revTPSS run on TaNbVN₃ (space group P3m1, No. 156) finished: optical reflectivity at a wavelength of 589 nm = 47.48 %, index of refraction at 589 nm = 4.519, extinction coefficient κ (λ = 589 nm) = 1.990, index of refraction at 193 nm = 2.479, extinction coefficient κ (λ = 193 nm) = 2.422
DFT-PBEsol run on Na₂Cd₂PSb (space group Cm, No. 8) finished: optical reflectivity at a wavelength of 589 nm = 37.64 %, index of refraction at 589 nm = 3.589, extinction coefficient κ (λ = 589 nm) = 1.401, index of refraction at 193 nm = 0.735, extinction coefficient κ (λ = 193 nm) = 1.979
WC run on Ag₄TeSe₂S₃ (space group C2/m, No. 12) finished: optical reflectivity at a wavelength of 589 nm = 56.21 %, index of refraction at 589 nm = 2.644, extinction coefficient κ (λ = 589 nm) = 3.297, index of refraction at 193 nm = 1.207, extinction coefficient κ (λ = 193 nm) = 1.651
v2-sregTM run on Ru3Pt5Al8 (space group Pm-3m) (remark: doubtful) finished: optical reflectivity at a wavelength of 589 nm = 46.17 %, index of refraction at 589 nm = 2.650, extinction coefficient κ (λ = 589 nm) = 2.524
DFT-PBEsol run on In4Al2P2SbAs3 (space group Pm) finished: optical reflectivity at a wavelength of 589 nm = 39.68 %, index of refraction at 589 nm = 4.192, extinction coefficient κ (λ = 589 nm) = 0.917, index of refraction at 193 nm = 0.971, extinction coefficient κ (λ = 193 nm) = 2.370
SCAN+rVV10 run on IrSn₄ (space group P4/nbm, No. 125) finished: optical reflectivity at a wavelength of 589 nm = 61.54 %, index of refraction at 589 nm = 3.406, extinction coefficient κ (λ = 589 nm) = 4.001, index of refraction at 193 nm = 0.857, extinction coefficient κ (λ = 193 nm) = 2.421
DFT-PBEsol run on Cu₂ZnGa₂Se₄S (space group Cm, No. 8) finished: optical reflectivity at a wavelength of 589 nm = 32.05 %, index of refraction at 589 nm = 3.290, extinction coefficient κ (λ = 589 nm) = 0.981, index of refraction at 193 nm = 1.979, extinction coefficient κ (λ = 193 nm) = 2.245
rev-vdW-DF2 run on Sn₄Zn₄Te₅Se₃ (space group Cmm2, No. 35) (remark: doubtful: the k-mesh, or the interpolation on it, may be too coarse) finished: optical reflectivity at a wavelength of 589 nm = 50.24 %, index of refraction at 589 nm = 3.375, extinction coefficient κ (λ = 589 nm) = 2.826
HLE17 run on SrRu₂O₆ (space group P3̄1m, No. 162) finished: optical reflectivity at a wavelength of 589 nm = 11.05 %, index of refraction at 589 nm = 1.794, extinction coefficient κ (λ = 589 nm) = 0.510, index of refraction at 193 nm = 2.716, extinction coefficient κ (λ = 193 nm) = 1.683
DFT-PBEsol run on GdCu4In (space group F-43m), Ca substituting for Gd, 1 in 4 finished: optical reflectivity at a wavelength of 589 nm = 72.34 %, index of refraction at 589 nm = 2.918, extinction coefficient κ (λ = 589 nm) = 5.181, index of refraction at 193 nm = 0.912, extinction coefficient κ (λ = 193 nm) = 2.040
DFT (r2SCAN) run on Li₄Ag₃ (space group I4/mmm, No. 139) finished: optical reflectivity at a wavelength of 589 nm = 86.60 %, index of refraction at 589 nm = 0.650, extinction coefficient κ (λ = 589 nm) = 4.084, index of refraction at 193 nm = 0.758, extinction coefficient κ (λ = 193 nm) = 1.138
DFT-PBEsol run on Zr₂TiN₂ (space group C2/m, No. 12) finished: optical reflectivity at a wavelength of 589 nm = 50.17 %, index of refraction at 589 nm = 2.898, extinction coefficient κ (λ = 589 nm) = 2.841, index of refraction at 193 nm = 2.069, extinction coefficient κ (λ = 193 nm) = 1.881
DFT-PBEsol run on Hf₃ZrW₂Si₆C₁₂ (space group P31m, No. 157) finished: optical reflectivity at a wavelength of 589 nm = 35.54 %, index of refraction at 589 nm = 3.247, extinction coefficient κ (λ = 589 nm) = 1.454, index of refraction at 193 nm = 2.335, extinction coefficient κ (λ = 193 nm) = 2.374
HSE06+BSE run on ScSbO₄ (space group P2₁/c, No. 14) finished: optical reflectivity at a wavelength of 589 nm = 12.11 %, index of refraction at 589 nm = 2.067
DFT (r2SCAN) run on PdCuSn (space group P4/nmm, No. 129) finished: optical reflectivity at a wavelength of 589 nm = 71.97 %, index of refraction at 589 nm = 0.961, extinction coefficient κ (λ = 589 nm) = 3.141, extinction coefficient κ (λ = 193 nm) = 1.841
DFT (r2SCAN) run on CoAg₃Ti₄ (space group C222, No. 21) finished: optical reflectivity at a wavelength of 589 nm = 57.65 %, index of refraction at 589 nm = 3.038, extinction coefficient κ (λ = 589 nm) = 3.520, index of refraction at 193 nm = 1.447, extinction coefficient κ (λ = 193 nm) = 2.033